* monoclinic AlAsGa3P3 [Cm, No. 8]: PBE+D3 electron effective mass 0.12 m_e
* WMoO4 [Cm]: r²SCAN (remark: doubtful) electron effective mass 0.64 m_e
* tetragonal O2SnZn [P4mm, No. 99]: DFT-LDA electron effective mass 0.47 m_e
* epsilon-GaTe: PBE+D3 (remark: doubtful) electron effective mass 0.35 m_e
* trigonal S4SiSn [P3m1, No. 156]: r²SCAN electron effective mass 0.45 m_e
* rhombohedral CdGe2MgO6 [R3, No. 146]: GGA-PBEsol electron effective mass 0.23 m_e
* tetragonal Cl6Cs2PbSn [P4/mmm, No. 123], +3.6% shear deformation between [110] and [001]: GGA-PBEsol electron effective mass 0.21 m_e
* BaCaZr2O6 [Amm2]: GGA-PBEsol electron effective mass 0.73 m_e
* monoclinic Hg2O4S [P2/c, No. 13], (001) plane strained biaxially by -1%: r2SCAN+rVV10 electron effective mass 0.39 m_e
* orthorhombic SiTe2 [Ibam, No. 72]: r2SCAN+rVV10 electron effective mass 0.38 m_e
* α-BiFeO3, (0001) plane strained biaxially by +2.4%: WC electron effective mass 3.12 m_e
* rhombohedral BiFLiN [R3m, No. 160]: PBE+D3(BJ) electron effective mass 0.66 m_e